First-principles data

Ba2YAg5S6 (space group C2/m) by r2SCAN -> hole mass (along b) 0.61 m_e, hole mass (at 25° from c) 1.4 m_e, hole mass (at 25° from the normal to the bc plane) 2.6 m_e
triclinic C₄H₆FKN₂O₆S (space group P1̄) by r2SCAN+rVV10 -> hole mass (at 10° from [101]) 8.3 m_e, hole mass (at 11° from [1−10]) 31 m_e, hole mass (at 12° from [11−1]) 35 m_e
orthorhombic Gd₂CrSbO₇ (space group Imma) by r2SCAN+U -> hole mass (along a) 1.3 m_e, hole mass (along c) 1.7 m_e, hole mass (along b) 2.7 m_e
monoclinic Ga₄SnTe₇ (space group Pc) by r2SCAN+rVV10 -> hole mass (at 5° from a) 0.32 m_e, hole mass (along b) 1.4 m_e, hole mass (at 5° from the normal to the ab plane) 3.5 m_e
monoclinic Rb₃AsBr₆ (space group P2₁/c) by r2SCAN+rVV10 -> hole mass (at 7° from the normal to the ab plane) 3.7 m_e, hole mass (at 7° from a) 4.4 m_e, hole mass (along b) 4.4 m_e
trigonal Cs₃RbMn₂Cl₈ (space group P3̄m1) by r2SCAN+U+rVV10 -> hole mass (in the ab plane) 7.2 m_e
monoclinic KAcCuO₃ (space group C2/m) by r2SCAN -> hole mass (along b) 0.28 m_e, hole mass (at 5° from a) 7.8 m_e
RbSc(SeO3)2 (space group P63mc) by r2SCAN -> hole mass (in the ab plane) 5.0 m_e, hole mass (along c) 2.0 m_e
monoclinic Be₂Sn₂AsP₃ (space group C2) by r2SCAN -> hole mass (at 15° from the normal to the ab plane) 0.19 m_e, hole mass (along b) 0.39 m_e, hole mass (at 15° from a) 0.98 m_e
LaAsS3 (space group Pna21) by r2SCAN -> hole mass (along c) 0.46 m_e, hole mass (along b) 0.49 m_e, hole mass (along a) 0.65 m_e
monoclinic Cs₄Au₂HBr (space group P2/m) by r2SCAN+rVV10 -> hole mass (along b) 1.1 m_e, hole mass (at 9° from [10−1]) 1.2 m_e, hole mass (at 10° from [101]) 1.4 m_e
CdMn2SnCl8 (space group P2/m) by r2SCAN+U+rVV10 -> hole mass (along [10−1]) 0.72 m_e, hole mass (along b) 1.6 m_e, hole mass (at 4° from [101]) 5.1 m_e
Y3Mg2CrS8 (space group R-3m) by r2SCAN -> hole mass (in the ab plane) 1.8 m_e, hole mass (along c) 1.3 m_e
CsMgAlH6 (space group Imma) by r2SCAN -> hole mass (along a) 0.99 m_e, hole mass (along c) 1.0 m_e, hole mass (along b) 1.6 m_e
monoclinic C₅H₁₂ClNO (space group P2₁/c) by r2SCAN+rVV10 -> hole mass (along b) 5.5 m_e, hole mass (at 2° from the normal to the bc plane) 6.4 m_e, hole mass (at 2° from c) 49 m_e
RaAgF4 (space group I4/mcm) by r2SCAN -> hole mass (in the ab plane) 11 m_e
monoclinic Ca₅GaBr₅ (space group C2/m) by r2SCAN+rVV10 -> hole mass (along b) 1.0 m_e, hole mass (at 13° from the normal to the bc plane) 1.6 m_e, hole mass (at 13° from c) 2.3 m_e
orthorhombic LiNdP₄N₈ (space group Pnma) by r2SCAN -> hole mass (along b) 2.5 m_e, hole mass (along a) 4.1 m_e, hole mass (along c) 8.2 m_e
monoclinic Tm(NO₃)₃ (space group P2₁/c) by r2SCAN+rVV10 -> hole mass (at 3° from c) 5.9 m_e, hole mass (along b) 12 m_e, hole mass (at 3° from the normal to the bc plane) 23 m_e
triclinic C₅H₇CdCl₂N₃O₃ (space group P1̄) by r2SCAN+rVV10 -> hole mass (at 8° from [1−10]) 3.0 m_e, hole mass (at 8° from [111]) 7.0 m_e, hole mass (at 21° from [11−1]) 37 m_e
pseudobrookite-type Ga₂TiO₅ by r2SCAN -> hole mass (along c) 1.1 m_e, hole mass (along a) 1.3 m_e, hole mass (along b) 3.2 m_e
Ba2P2O7 (space group Amm2) by r2SCAN -> hole mass (along b) 1.7 m_e, hole mass (along c) 1.8 m_e
monoclinic Cs₄AgAuSb₂ (space group C2/m) by r2SCAN+rVV10 -> hole mass (along b) 1.2 m_e, hole mass (at 15° from the normal to the bc plane) 3.2 m_e, hole mass (at 15° from c) 3.9 m_e
tetragonal LiCmSe₂ (space group I4₁/amd) by r2SCAN -> hole mass (in the ab plane) 0.93 m_e, hole mass (along c) 0.99 m_e
tetragonal C₄H₆FN₃Zn (space group I4̄2d) by r2SCAN+rVV10 -> hole mass (in the ab plane) 38 m_e, hole mass (along c) 1.8 m_e
monoclinic Rb₅N₂I₄ (space group P2/m) by r2SCAN+rVV10 -> hole mass (at 3° from a) 18 m_e, hole mass (at 3° from the normal to the ab plane) 26 m_e
hexagonal K₃EuGe₂O₇ (space group P6₃/mmc) by r2SCAN -> hole mass (in the ab plane) 15 m_e, hole mass (along c) 37 m_e
tetragonal NiNb₂O₆ (space group P4₂/mnm) by r2SCAN+U -> hole mass (in the ab plane) 2.0 m_e, hole mass (along c) 2.6 m_e
CdCl6 (space group P-1) by r2SCAN+rVV10 -> hole mass (at 16° from [11−1]) 2.7 m_e, hole mass (at 10° from [1−1−1]) 4.9 m_e, hole mass (at 27° from [101]) 16 m_e
CuFeO(PO4) (space group Pnma) by r2SCAN+U -> hole mass (along b) 2.1 m_e, hole mass (along a) 15 m_e
monoclinic Ho₂Si₄CN₆ (space group P2₁/c) by r2SCAN -> hole mass (at 4° from a) 1.5 m_e, hole mass (along b) 2.0 m_e, hole mass (at 4° from the normal to the ab plane) 11 m_e
monoclinic C₆H₆Cl₂CuN₄ (space group P2₁) by r2SCAN+rVV10 -> hole mass (along a) 4.9 m_e